Formula & Case & Theory & Remark & Reaction energy (electronic) [eV] & Free energy change of the reaction at 200 °C, 1 bar of each gas [eV] & Free energy change of the reaction at 300 °C, 1 bar of each gas [eV] & Free energy change of the reaction at 400 °C, 1 bar of each gas [eV] \\
\hline
RhH(PF$_3$)$_4$(g) + 1/8 (CH$_3$)$_3$CNH$_2$(g) → Rh(s) + 4 PF$_3$(g) + 1/2 CH$_4$(g) + 1/8 NH$_3$(g) & - & r²SCAN+rVV10//rev-vdW-DF2 & this method missed its lab check, putting depositions too far uphill & 2.41 & -0.38 & -0.92 & -1.44 \\
reaction 2/3 Al(CH3)3(g) + MoO2Br2(g) → Mo(s) + 2/3 AlBr3(g) + 2 CO(g) + 3 H2(g) & - & rev-vdW-DF2 & this method missed its lab check, putting depositions too far uphill & 2.80 & -0.06 & -0.53 & -1.01 \\
the reaction Ru(acac)2(CO)2(g) + 1/3 CH3CH(CH3)OH(g) → Ru(s) + Hacac(g) + 1/3 CH3C(CH3)O(g) + 10/3 CH2CO(g) + 1/3 CO2(g) & Hacac: acetylacetone (enol), acac: acetylacetonate & rev-vdW-DF2 & this method missed its lab check, putting depositions too far uphill & 4.67 & 1.27 & 0.65 & 0.04 \\
reaction Ir(C2H4)2(acac)(g) + 35/4 O2(g) → Ir(s) + 7 CO2(g) + 2 CO(g) + 4 H2(g) + 7/2 H2O(g) & acac: acetylacetonate & optB88-vdW//rev-vdW-DF2 & this method missed its lab check, putting depositions too far uphill & -33.61 & -38.40 & -39.26 & -40.12 \\
the reaction ScCp3(g) + 5/2 [AlCl3]2(g) + 8 H2(g) → Al3Sc(s) + 2 AlCp(g) + CpH(g) + 15 HCl(g) & - & rev-vdW-DF2 & this method missed its lab check, putting depositions too far uphill & 21.01 & 16.04 & 15.03 & 14.05 \\
reaction Co(CH2CHCH2)(CO)3(g) + Si2H6(g) → CoSi2(s) + 1/2 C2H4(g) + C2H2(g) + 3 CO(g) + 7/2 H2(g) & - & r²SCAN+rVV10//rev-vdW-DF2 & this method missed its lab check, putting depositions too far uphill & 3.26 & -0.83 & -1.59 & -2.34 \\
reaction Ni(dmap)2(g) + 2 SiH3N(CH3)2(g) → NiSi2(s) + CH3N(CH3)CH2C(CH3)O(g) + CH3CHCH2(g) + 3 CH3NCH2(g) + 4 H2(g) + H2O(g) & dmap: 1-dimethylamino-2-propoxide & r²SCAN+rVV10//rev-vdW-DF2 & this method missed its lab check, putting depositions too far uphill & 3.78 & -2.11 & -3.17 & -4.24 \\
reaction 3 Mo(N(CH3)2)4(g) + 1/2 Si2Cl6(g) → Mo3Si(s) + 12 CH3NCH2(g) + 9/2 H2(g) + 3 HCl(g) & - & r²SCAN+rVV10//rev-vdW-DF2 & this method missed its lab check, putting depositions too far uphill & 12.08 & -1.17 & -3.51 & -5.86 \\